Simulation summary

| compound | symmetry | case | functional | remark | result |
|---|---|---|---|---|---|
| clean Ru(0001) surface | - | C atom (in C3NiO3; bonded to O and Ni) of the adsorbed product of the step Ni(CO)4 → Ni(CO)3* + CO*, adsorption density 0.99 nm⁻² | r²SCAN ΔSCF on r²SCAN+rVV10 geometries | its lab check passed, but had no case like this; the product may have lower forms | C 1s core-level binding energy relative to E_F (calibrated against one experimental peak) 285.79 eV |
| Y/Nb co-substituted Pca2₁ ZrO₂ (Y on 6.25% of cation sites, Nb on 6.25% of cation sites) | - | (001) thin film under 0% biaxial strain, one quasirandom Zr₂₈Y₂Nb₂O₆₄ supercell | r²SCAN+rVV10 | not checked against measurements | one third of the trace of the static dielectric tensor at fixed strain 26.1; static dielectric constant normal to the film at fixed strain 28.0; ⟨ε_∞⟩ 5.09; static dielectric constant for E ∥ a (long axis), clamped cell 22.1; low-frequency dielectric constant along [010], clamped cell 28.1; static dielectric constant along the polar c axis at fixed strain 28.0 |
| CH3NHCH adsorbed on Co(0001) | - | - | r²SCAN+rVV10//rev-vdW-DF2 | the same calculation in rev-vdW-DF2 missed its lab check | formation energy E_f with respect to gaseous CH₄, NH₃ and H₂ 2.06 eV |
| the gas-phase dissociation InMe2(dmp) → InMe2 + dmp | - | dmp: 3-dimethylaminopropyl | PBE0-D3(BJ)//ωB97X-D3(BJ) | not checked against measurements | bond dissociation energy (BDE) at 0 K 3.08 eV |
| monoclinic HfO₂ | - | point defect Liᵢ, overall spin moment 1 μB when the defect charge is 0, 0 μB when it is -1 | HISS | one charge is never the lowest (negative U); such barriers missed their lab check, and real ones can be far lower | electron capture barrier E_b (classical, CCD, initial charge state q = 0) 0.07 eV; Marcus barrier for conduction-band electron capture by the 0 charge state 0.07 eV |
| 4H-SiC | - | (B_Si + Cᵢ) complex, 4H polytype, charge 0, Cs symmetry, local vibrational mode: the 5th highest of 5, mostly of atoms other than the defect's C and B, in a phonon gap | r²SCAN | its lab check passed, but had no case like this | harmonic wavenumber 687 cm-1; wavenumber ν̃ in the harmonic approximation (C-13 replacing one C-12 atom 1.52 Å away from the defect's C) 668 cm-1 |
| ordered Hf₀.₅Zr₀.₅O₂ | Pc, No. 7 | (N_O + V_O) complex, polar orthorhombic structure, (001) planes alternately occupied by hafnium and zirconium, +1 charge state, first oxygen site having 2 Hf neighbors at 2.04–2.13 Å and 1 Zr at 2.17 Å, the second having 2 Hf at 2.13–2.25 Å and 2 Zr at 2.13–2.26 Å | r²SCAN | - | net atomic charge from Bader analysis for one O atom 3.7 Å from the center of the defect -1.32 e; net atomic charge from Bader analysis for one O atom 3.9 Å from the center of the defect -1.33 e; net atomic charge from Bader analysis for one Zr atom 4.7 Å from the center of the defect 2.68 e; net atomic charge from Bader analysis for one O atom 5.3 Å from the center of the defect -1.31 e |
| Au(111) with 7.7 F per nm² on its terrace | - | etch step *AuF + *F → AuF2(g) (the Au is an adatom, and takes F from the terrace), 1.16 nm² cell | transition-state theory on r²SCAN+rVV10 | not checked against measurements; the initial surface has a lower form; the products lie above the transition state | log10 of the rate constant of the barrier-crossing step at 25 °C, with k in s⁻¹ 11.5; log10 of the rate constant of the barrier-crossing step at 250 °C, with k in s⁻¹ 11.9; log10 of the rate constant of the barrier-crossing step at 600 °C, with k in s⁻¹ 12.2 |
| CoAl | Pm-3m | free-standing 0.93 nm diameter [110] nanowire, 24 atoms per repeat, as Al12Co12 | GGA-PBEsol | - | mean change in bond length after relaxation, relative to the as-cut structure -1.3 %; maximum transverse internuclear separation d_max in the wire 8.3 Å |
| CH4 adsorbed on Si-terminated MnP-type RhSi(011) (axes b < a < c) | - | - | rev-vdW-DF2 | this method missed its lab check | adsorption energy (negative values indicate binding) -0.15 eV |
| As-site-doped GaAs (F-43m) with 6.9×10²⁰ C atoms per cm³ (3.12% of that sublattice) | - | periodic charge-neutral doping, pristine r2SCAN lattice constants, SOC not included | r²SCAN | not checked against measurements | undoped-host L-valley offset E_L − E_c 0.409 eV; dopant-induced change in the L-valley offset from the conduction band edge 0.151 eV |
| short-circuited TiN(111)/Al₀.₆₇Sc₀.₃₃N(0001)/TiN(111) capacitor with a wurtzite film and Ti-terminated electrodes | - | 8 cation planes thick, ordered alloy with zigzag chains of the rarer cation, rock-salt TiN strained to fit the film, abrupt single-domain model, with 2/3 N added for each outermost cation at its top interface | PBEsol on r²SCAN+rVV10 geometries | not checked against measurements; the electrode is strained by up to 5.6%; an electrode reconstructed; such voltages were far off in lab checks, mostly with the wrong sign | internal bias voltage at zero displacement field (top minus bottom electron barrier height) 0.60 V |
| H interstitial in amorphous Ga-Zn-O (Ga:Zn = 5:1) | - | -1 charge state, H–Ga and H–Zn bond lengths 1.55 and 2.06 Å, shortest H···O distance 2.30 Å | r²SCAN | a learned potential made the glass; this method's wavenumbers just missed their lab check | highest harmonic vibrational frequency of H 2028 cm-1; Bader charge of H -0.42 e |
| aqueous InF₂(H₂O)-OIn(OH)₂(H₂O) + HF reaction (In–O cleavage, In₂O₃ cluster model) | - | 3 extra explicit H2O, [etchant] = 1 M, incoming ligand coordinates to the metal first | ωB97M-V/SMD//B3LYP-D4 | this method missed its lab check; the metal has fewer neighbors than in many solids, so may react far more easily than its film; the metal may hold too few waters; ωB97M-V's barriers on metals are below measured ones; forms with a further bridge, which can be much lower, were left out | gas-phase electronic energy term in the Gibbs free energy barrier ΔG‡ at 25 °C 53.8 kJ/mol; continuum solvation contribution to the Gibbs energy of activation at 25 °C -4.6 kJ/mol; ZPE contribution to ΔG‡ at 25 °C -2.0 kJ/mol; ΔH‡_thermal (25 °C, excl. ZPE) -3.5 kJ/mol; entropic barrier −TΔS‡ at 25 °C 7.4 kJ/mol |
| cleavage of hydrogen from surface-bound SiHCl₂, with SiCl₂ and H both staying adsorbed, on NiSi₂(111) terminated by silicon | - | - | optB88-vdW//rev-vdW-DF2 | the same calculation in rev-vdW-DF2 missed its lab check | reaction barrier measured from the adsorbed reactant 0.96 eV |
| gaseous AlH(NMe3) | - | name: hydrido(trimethylamine)aluminium | B2GP-PLYP-D3(BJ)//ωB97X-D3(BJ) | not checked against measurements; more diffuse functions might bind the anion more; the ion is at best metastable | vertical electron detachment energy of the weakly bound anionic fragment complex 0.19 eV |
| rutile TiO₂ | - | (111) film clamped to the lattice of RhO2, space group C2/m, the ideal rutile cell's axes a ≤ b, single domain at 0 K and fixed strain | LDA | the same calculation in r2SCAN+rVV10 missed its lab check; its symmetry isn't settled; undoped rutile TiO2 comes out much too soft | Tr(ε_static)/3 237; through-thickness static relative permittivity 297; a-axis static dielectric constant 150; static permittivity ε_b 150; ε_c(0) 412 |
| the reaction cyclo[CH(SiH3)CHCHCHCH]* → (Cp)* + SiH3* on Si-terminated PtSi(011) (axes b < a < c) | - | - | RPBE//rev-vdW-DF2 | not checked against measurements | ΔE_rxn (species adsorbed separately) -0.12 eV |
| a-In–Ga–Zn–O with cation ratio In:Ga:Zn = 2:1:2 | - | O atom (bonded to 1 In, 1 Ga and 1 Zn; 3.04 Å from the defect) at an O vacancy holding one H (charge +1; as H on metal; the missing O was bonded to 2 In, 1 Ga and 1 Zn; nearest metals Zn at 1.9 Å, In at 2.2 Å, Ga at 2.4 Å, In at 2.6 Å and Zn at 3.1 Å) | r²SCAN | such values missed their lab check; a learned potential made the glass; the sign means little, as η is near 1 | ¹⁷O NMR quadrupolar coupling parameter C_Q 4.16 MHz; electric field gradient asymmetry parameter 0.91 |
| SiH₄ on Si(111) terminated by one H atom per surface Si atom | - | molecular adsorption, coverage 0.87 nm⁻² | r²SCAN+rVV10 | not checked against measurements | E_ads (negative for stable adsorption) -0.12 eV |
| bilayer of MoSSe (Se-Mo-S from the bottom) on MoSe2 midway between AbA BaB and AbA CbC stacking | - | bottom-up stacking notation, uppercase anions, strained into a commensurate 1×1 cell | optB86b-vdW | not checked against measurements; sensitive to the choice of valence shells | total energy minus that of the AbA BaB stacking sequence 25.30 meV per unit cell; vertical separation between the closest atomic planes of neighboring layers 3.344 Å |
| CH₃I adsorbed on the (110) facet of Al₃Ti with Al as the terminating layer | - | - | detailed balance with unit sticking on rev-vdW-DF2 | this method missed its lab check on binding energies | log10 of the desorption rate constant in s⁻¹ at 200 °C 10.7; log10 of the desorption rate constant in s⁻¹ at 300 °C 11.3; log10 of the desorption rate constant in s⁻¹ at 400 °C 11.7 |
| freestanding monolayer h-BN with In substituted at the N site | - | - | r²SCAN+rVV10+SOC | the conduction band edge is a weakly bound state; such values missed their lab check | (0/+1) level's depth below the conduction band minimum 3.96 eV; (-1/0) level's depth below the conduction band minimum 0.98 eV |
| elementary step cyclo[CCCH₂CH₂CCHCH₂CH]* → cyclo[CCCH₂CH₂CCCH₂CH]* + H* on the Ir(111) surface | - | - | optB88-vdW//rev-vdW-DF2 | the same calculation in rev-vdW-DF2 missed its lab check | reaction barrier measured from the adsorbed reactant 0.77 eV |